Computed values

compound & space group & case & functional & remark & result \\
\hline
In-Ga-Zn oxide (amorphous, 2:3:1 metal atomic ratio) & - & In atom (bonded to 6 O; 3.47 Å from the defect) at interstitial H (charge -1; as H on metal; nearest metals Ga at 1.6 Å, In at 2.0 Å, Zn at 3.0 Å, Ga at 3.1 Å and In at 3.5 Å) & r2SCAN meta-GGA & not checked against measurements; a learned potential made the glass; usually not the lowest form at this charge; includes a lasting rearrangement of the glass; without the cell's charged background, about 0.2 eV higher per unit of positive charge; with the core hole its sign may differ & initial-state In 1s binding-energy shift (relative to its element's mean in the defect-free film) 0.10 eV; initial-state In 1s binding-energy shift (relative to the same atom without the defect) -0.04 eV \\
[WO2(C2H2O3)(OH)]⁻ in aqueous solution & - & distorted square pyramidal, singlet, ligand bound by 1 alcohol O and 1 carboxyl O; ligand, in any protonation state: glycolate & B3LYP-D4/C-PCM with no outer waters & - & highest harmonic wavenumber 3789 cm-1 \\
gaseous LiC10H28NOSi2, the monomer of Li2(hmds)2(C4H10O)2 (C4H10O has SMILES CCOCC) & - & from the crystal with space group P-4n2, 2 formula units per primitive cell & rev-vdW-DF2 & - & lowest harmonic wavenumber 9 cm-1 \\
4H-silicon carbide & - & carbon-aluminum pair (C_Si–Al_Si), 4H polytype, charge 0, spin 1/2, on the quasi-cubic site of Si and the quasi-cubic site of Si, about C1 symmetry, nucleus: Si with 4 C at 1.87 to 1.94 Å, 1.94 Å from the atom with the most spin & PBEsol on HSE06 geometries & the isotropic part lacks core polarization & isotropic ²⁹Si hyperfine coupling a 13.8 MHz; axial ²⁹Si hyperfine coupling b (A∥ = a + 2b) -1.52 MHz \\
bare (111)-oriented copper surface & - & Hf atom (bonded to 4 N, and to Cu of the surface) of intact adsorbed Hf(NEtMe)4, coverage 0.67 per nm² & RPBE ΔSCF on r2SCAN+rVV10 geometries & its lab check passed, but had no case like this; its calibration, in a metal, may not carry over; less sure for a transition metal in a compound & core-level Hf 4f7/2 binding energy (from the Fermi level, calibrated to one measured line) 15.48 eV \\
(0001) surface of β-Si3N4 bearing 6.0 NH2 and 6.0 NH per square nanometer & - & band of the symmetric N-C stretch of CH3 bonded to N (one mode per cell) at the reacting site after the step N-H* + Mo(NtBu)2(NMe2)2 → N-Mo(NtBu)2(NMe2)* + HNMe2, 1.5 nm² cell & DFT (PBEsol) & not checked against measurements; the product may have lower forms; rough, from few k-points & infrared intensity (per cell, summed over both in-plane directions) 140 km/mol \\
amorphous In-Ga-Zn oxide (In:Ga:Zn = 1:4:1) & - & Zn atom (neighbours O at 1.89, 1.89, 1.97 and 2.09 Å; nearest metal Zn at 2.74 Å), defect-free, quenched sample 8 & r2SCAN ΔSCF & not checked against measurements; a learned potential made the glass & core-level Zn 2p binding-energy shift (relative to its element's mean in the defect-free film) -0.25 eV \\
dissociation of adsorbed SiH3CH3 into adsorbed SiH2CH3 and adsorbed H on the Si-terminated (011) surface of PtSi (b < a < c setting) precovered with 17.7 Pt per nm² & - & 1.58 nm² cell & RPBE//rev-vdW-DF2 & an adsorbed state may be short-lived; it may split as it lands; no saddle was found on the path; the reactant is unbound in this method, so this means little; the top lies below the separated reactants or products & energy of the proposed path's top above the adsorbed reactant -0.01 eV \\
Pt2Si (diplatinum silicide) & I4/mmm & freestanding 0.41-nm-thick (112)-oriented thin film, 2 atomic layers, 300 K, current along [1-10] & PBEsol on rescaled r2SCAN geometries & not checked against measurements & ballistic conductance per width 3.50 G₀/nm; ballistic conductance per cross-sectional area 0.668 ×10¹⁵ S/m²; ratio to the bulk's ballistic conductance per area 1.23; ratio to the bulk's conductivity (at the same constant relaxation time) 0.693 \\
transition state of the gas-phase silylation Ni(tmeda)Cl2 + SiHCl3 → Ni(SiCl3)(tmeda)Cl + HCl & - & triplet path; tmeda: tetramethylethylenediamine & ωB97X-V & - & magnitude of the imaginary frequency 252 cm-1; Ni-H distance (additional bond between the two reactants) 1.90 Å; Ni-H Mayer bond order (additional bond between the two reactants) 0.14; total Hirshfeld charge on the first reactant's atoms 0.20 e; net spin population on the first reactant's atoms 1.88 \\
wurtzite GaN with Ca on 16.7% of the cation sites and Zr on 16.7% of the cation sites & - & (0001) film at 0% biaxial strain, one quasi-random Ga32Ca8Zr8N48 cell & r2SCAN meta-GGA & not checked against measurements & electromechanical coupling kt² 6.3 % \\
m-ZrO2 (-111) slab in vacuum (P21/c, 6 cation layers) & - & bare, doped with 2 Gd for Zr and 1 O vacancy per 44 Å² cell, dopants in the second cation layer & LDA on r2SCAN+rVV10 geometries & the same calculation in r2SCAN+rVV10 missed its lab check; includes a move of the O vacancy to the surface & segregation energy from the film's middle (negative if favorable) -0.619 eV per Gd \\
Ru(0001)/Ti(0001) coincidence interface with a solute Ag atom & - & substituting for Ru 1.0 Å from the interface plane, one solute atom per 1.01 nm², matched at 16:13 surface cells, rotated by 13.9°, Ti strained by 2.2% and 2.2% & r2SCAN meta-GGA & not checked against measurements; an idealized interface, with no sites tried inside the Ti; a lower structure may exist & segregation energy from a substitutional site in bulk Ru (negative if bound) -0.68 eV \\
gas-phase formation of TaClI4 and BCl2I from TaI5 and BCl3 via ligand exchange & - & - & ωB97X-D3(BJ) & - & transition-state entropy at 298 K and 1 bar (relative to the separated reactants, singlet path, step 2 of 2) -167.3 J/(mol K); zero-point contribution to the transition-state enthalpy (relative to the separated reactants, singlet path, step 2 of 2) -0.2 kJ/mol \\
AlSb:Te (F-43m, [Te] = 1.1×10²¹ cm⁻³, 6.25% of the Sb sublattice) & - & periodic array of neutral dopants, at the undoped r2SCAN+rVV10 lattice, no spin-orbit coupling & TASK on r2SCAN geometries & not checked against measurements & shift on doping of the lowest level into which the conduction band edge splits -0.144 eV; spectral weight of the lowest level into which the conduction band edge splits 85 %; shift on doping of the second-lowest level into which the conduction band edge splits 0.105 eV; spectral weight of the second-lowest level into which the conduction band edge splits 13 % \\
gas-phase formation of RuOF3I and SiH2FI from RuOF4 and SiH2I2 via ligand exchange & - & - & ωB97X-D3(BJ) & - & Ru-F distance (reacting bond in the first reactant) 1.83 Å; Ru-F Mayer bond order (reacting bond in the first reactant) 0.83; Hirshfeld charge on the Ru in the first reactant 1.00 e; Si-I distance (reacting bond in the second reactant) 2.41 Å; Si-I Mayer bond order (reacting bond in the second reactant) 1.18; Hirshfeld charge on the Si in the second reactant 0.24 e \\
the reaction Si2Cl6* → SiCl2SiCl3* + Cl* on Co/Si-terminated CoSi(100) precovered with 6.8 Cl per nm² & - & 1.17 nm² cell & harmonic transition-state theory on rev-vdW-DF2 & this method missed its lab check on clean surfaces' barriers; may be too fast, as any rise to the separated fragments isn't counted & log10 of the forward rate constant in s⁻¹ (200 °C) -13.2; log10 of the forward rate constant in s⁻¹ (300 °C) -9.0; log10 of the forward rate constant in s⁻¹ (400 °C) -6.1; log10 of the reaction probability per collision from the gas (300 °C, if the layer doesn't block it) -22.3 \\
In-Ga-Zn oxide (amorphous, 3:2:1 metal atomic ratio) & - & O atom (bonded to 3 In and 1 Ga; 3.21 Å from the defect) at an O vacancy (charge 0; the missing O was bonded to 1 In, 1 Ga and 1 Zn; nearest metals Zn at 1.6 Å, Ga at 1.6 Å, In at 2.2 Å, Ga at 3.2 Å and Ga at 3.7 Å) & r2SCAN meta-GGA & such values missed their lab check; a learned potential made the glass; the sign means little, as η is near 1 & quadrupole coupling C_Q of ¹⁷O -2.70 MHz; field-gradient asymmetry η 0.99 \\
TiSi2 (titanium disilicide) & Cmcm & migration of the titanium vacancy, self-diffusion, axes a < c < b & r2SCAN meta-GGA & not checked against measurements; an upper bound; activation energies built on it missed their lab check & migration barrier (within the (010) plane) 5.55 eV; upper bound on the migration barrier (in all three dimensions) 6.74 eV \\
perovskite BaTiO3 with 1 Ce for Ti in 8 formula units & - & stress-free, space group R3m, pseudocubic axes a ≤ b ≤ c & PBEsol on r2SCAN+rVV10 geometries & this method missed its lab check & optical permittivity along a 5.58; optical permittivity along b 5.58; optical permittivity along c 5.58 \\
reaction ZrCp2Cl2* + Si* → ZrCp2Cl* + SiCl* on Si-terminated ZrSi2(021) (axes c < a < b) & - & - & RPBE//rev-vdW-DF2 & the barrier may be far too high, as the path may not begin at the reactant's lowest pose & activation barrier from the separately adsorbed reactants 0.50 eV \\
Ta(NtBu)(NEt2)3 adsorbed on chlorinated rutile TiO2(110), with 2.6 terminal Cl and 2.6 bridging Cl per nm² & - & coverage 0.44 per nm², intact & rev-vdW-DF2//r2SCAN+rVV10 & not checked against measurements; its spin isn't that in which it was relaxed; the gap nearly closes, so it's sensitive to the cell and method; depends on the slab's thickness & adsorption energy (negative if bound) -1.41 eV \\
HfO2 & Pca21 & W on Hf's site, charge 0, spin 1, about C1 symmetry, nucleus: O with 1 W at 2.09 Å and 3 Hf at 2.13 to 2.25 Å, 2.09 Å from the atom with the most spin & HSE06 hybrid DFT & the electron may be partly the host's own & isotropic ¹⁷O hyperfine coupling a 0.98 MHz; axial ¹⁷O hyperfine coupling b (A∥ = a + 2b) 2.60 MHz; quadrupole coupling eQVzz/h of ¹⁷O -2.65 MHz; field-gradient asymmetry η 0.40; net spin on the atom (in its Voronoi cell) 0.057 electrons; net p spin on the atom (in its PAW sphere) 0.013 electrons \\
cyclo[C(CH2CH3)(SiCl2)CHCHCHCH]* decomposition to adsorbed ethylcyclopentadienyl and SiCl2* over Co/Si-terminated CoSi2(110) & - & - & harmonic transition-state theory on optB88-vdW//rev-vdW-DF2 & the same calculation in rev-vdW-DF2 missed its lab check on barriers & log10 of the forward rate constant in s⁻¹ (200 °C) 6.8; log10 of the forward rate constant in s⁻¹ (300 °C) 8.1; log10 of the forward rate constant in s⁻¹ (400 °C) 8.9; log10 of the backward rate constant in s⁻¹ (300 °C, per site at unit coverages) 6.3 \\